Simulation summary

monoclinic Rb<sub>2</sub>DyYS<sub>4</sub> [P2/m, no. 10] by r2SCAN+rVV10 shifted to the HSE06 gap => refractive index n for 589 nm light polarised normal to (001) 2.17, index of refraction along a at a wavelength of 589 nm 2.28, n<sub>b</sub>(589 nm) 2.28